DFT results

PW91 run on In2GaSb3(010) surface (Imm2), 13.8 Å thick layer finished: calculated Eg^dir = 0.273 eV
HSE06@PBE run on ordered Mg0.25Cd0.25Zn0.5O(010) surface (Cm), 6.7 Å thick layer finished: calculated Eg^dir = 3.018 eV